Computed values

| crystal | system | method | remark | result |
|---|---|---|---|---|
| I-terminated Si(100)-(2×1) (one I per dimer atom) | etch step (*Si)2(*SiI)SiI + MeOH(g) → (*Si)2(*SiI)Si(OCH3) + HI(g) (MeOH replacing I), cell area 1.18 nm² | HSE06-D3(BJ)//r²SCAN+rVV10 | not checked against measurements; includes the strain of a crowded layer | energy change on adsorption of the intact reactant (negative if bound) -0.25 eV; reaction energy from separated reactants to separated products 0.32 eV; overall reaction energy at the best site identified (reactants and products both separated) 0.22 eV |
| hydroxylated α-cristobalite SiO2(101) (single silanols, 4.9 OH/nm²) | reaction Ge-O-H* + ZrCl4 → Ge-O-ZrCl3* + HCl (next cycle's ligand exchange; following O-H* + GeCl4 → O-GeCl3* + HCl and then O-GeCl3* + H2O → O-GeCl2(OH)* + HCl and then O-GeCl2(OH)* + H2O → O-GeCl(OH)2* + HCl and then O-GeCl(OH)2* + H2O → O-Ge(OH)3* + HCl; the grafted Ge is bonded to one O of the surface), cell area 1.63 nm² | rev-vdW-DF2//r²SCAN+rVV10 | not checked against measurements | energy change on reactant adsorption (adsorbed minus separated) -1.36 eV; reaction energy from separated reactants to separated products -0.20 eV; energy of the separated products relative to the separated reactants for the best site identified -0.50 eV; ΔE_rxn from separated reactants to products still adsorbed on the surface -0.65 eV; energy cost of releasing the product molecule from the surface into the gas phase 0.45 eV |
| Ge(100)-(2×1):Cl with one Cl on each dimer atom | etch step Br(g) → Br (on the site's own Ge), with none of the surface's bonds parted (the first reaction of Br• near the Ge-Ge dimer bond of (*Ge)2(*GeCl)GeCl), 1.28 nm² supercell | HSE06-D3(BJ)//r²SCAN+rVV10 | not checked against measurements; without the halogen atom's spin-orbit coupling | energy of adsorption before the reaction step (negative if bound) -0.23 eV |